DFT results

HfZr4Cu in P4/mmm by DFT-HSE06 -> average volume per atom 21.3 Å^3/atom
Cs2NaRhI4Br2 in #12 by DFT-r2SCAN -> theoretical density 4.417 g cm⁻³, avg. NN distance rNN 2.862 angstrom, cell parameter a 13.88 angstrom, unit-cell edge length b 7.985 angstrom, lattice parameter c 7.262 angstrom, lattice parameter β (conventional cell) 98.32 °
Mg2STe in R3m, +4.5% biaxial strain in the (0001) plane by DFT-HSE06 -> calculated bandgap energy 2.48 eV
GaB2P2Sb in P3m1 by r²SCAN+D3(BJ) -> CBM effective mass 0.33 m₀
CuF3 in #12, -2.4% (001) biaxial strain, out-of-plane dimension fixed by rVV10 -> lowest q = 0 optical phonon frequency ν_opt (minus sign if imaginary) 152.3 1/cm
MgNi2Al in #123 by DFT-r2SCAN -> calculated bandgap energy 0.00 eV
Pt2LiB in P-3m1 by DFT (LDA) -> D(E) averaged from about 0.2 eV below to about 0.2 eV above EF 0.300 states/eV per atom, average Fermi velocity 5.384 10⁵ m/s
NaHf2N3 in #164, (0001) in-plane biaxial strain of +0.5% by vdW-DF3-opt2 -> lowest q = 0 optical phonon frequency ν_opt (minus sign if imaginary) 67.90 1/cm
Hg2Pd3 in #12 by DFT-HSE06 (remark: without LO-TO splitting) -> ω_max(Γ) 165 1/cm
ScPtNiZn in #22 by DFT (LDA) -> D(E) averaged from about 0.4 eV below to about 0.4 eV above EF 0.449 states/eV per atom
Cd4Pd2GaAl in P-6m2, on the lattice of Mg4Pd2GaAl by DFT-PBEsol -> calculated bandgap energy 0.00 eV
chalcopyrite GaAlAs2 by DFT-r2SCAN -> average volume per atom 22.8 Å^3/atom
NbZr5C6 in #164 by DFT-HSE06 -> calculated bandgap energy 0.00 eV
ScMnCo4 in #216 by DFT-PBEsol -> D(E) averaged from about 0.2 eV below to about 0.2 eV above EF 1.159 states/eV per atom, spin polarisation near the Fermi level -57.06 %, maximum local spin moment 3.475 μB
Rb6Au2IBr3 in #5, constrained to the Cs6Au2IBr3 lattice by DFT-HSE06 -> calculated bandgap energy 3.69 eV
As2Se3 in #12 by HSE06+D3(BJ) -> calculated Eg^dir 1.119 eV [measured: As2Se3 (phase not stated): smallest direct gap 2.0 eV (single crystal, 300 K, optical absorption)]